Simulation summary

Task: estimate the r2SCAN+U result for Cu₅Na₂Si₄O₁₄ (P-1).
Answer: energy of formation -2.07 eV per atom

Q: What does r2SCAN+rVV10 give for C₂₄H₃₈Cu₄I₆N₄O₄ (P-1)?
A: The energy of formation is -0.19 eV per atom.

Task: estimate the r2SCAN+U+rVV10 result for Cu₂Rb₃Br₂Cl₅ (I4/mmm).
Answer: energy of formation -1.42 eV per atom

Q: What does DFT-r2SCAN give for Fe₂Mn₃ (P4₁32)?
A: The energy of formation is 0.11 eV per atom.

Q: What does r2SCAN+rVV10 give for Ba2TiSe5 (P21/c)?
A: The energy of formation is -1.76 eV per atom.

Q: What does DFT-r2SCAN give for GaMn₈Nb₃ (R3m)?
A: The energy of formation is -0.01 eV per atom.

Q: What does DFT-r2SCAN give for PaK₃F₈ (I4/mmm)?
A: The energy of formation is -3.67 eV per atom.

Task: estimate the DFT-r2SCAN result for ordered Ba₀.₂Sr₀.₈Tl (P4/mmm).
Answer: energy of formation -0.53 eV per atom

Task: estimate the DFT-r2SCAN result for ZnNa₆Cl₈ (Fm-3m).
Answer: energy of formation -1.95 eV per atom

Q: What does r2SCAN+rVV10 give for La₆Ge₂PS₃ (C2/m)?
A: The energy of formation is -1.89 eV per atom.

Q: What does DFT-r2SCAN give for Ga₅Ag₇ (C2/m)?
A: The energy of formation is 0.03 eV per atom.

Q: What does DFT-r2SCAN give for AuBiO₂ (R-3m)?
A: The energy of formation is -0.73 eV per atom.